Formula  Case  Method  Remark  Ground-state q_Bader(Zn) [e]  Bader charge of Zn with the core hole (hole charge included) [e]
pristine surface of amorphous InGaZnO4  surface Zn atom (bonded to 3 O, and to N of the adsorbate; 1.6 Å below the adsorbate-free surface's top heavy atom) beside intact adsorbed Sn(NMe2)4, adsorbed at an areal density of 0.86/nm²  r2SCAN on r2SCAN+rVV10 geometries  one small patch, and a learned potential made the glass  1.24  1.81
hydroxylated wurtzite ZnO(0001) with a bridging OH density of 5.6 × 10¹⁴ cm⁻²  surface Zn atom (bonded to 3 O, and to F of the adsorbate; 1.5 Å below the adsorbate-free surface's top heavy atom) beside the adsorbed product of the step O-H* + WF6 → O-WF5* + HF, adsorbed at an areal density of 0.92/nm²  r2SCAN on r2SCAN+rVV10 geometries  the slab has an unscreened polarization field; the product may have lower forms  1.31  1.91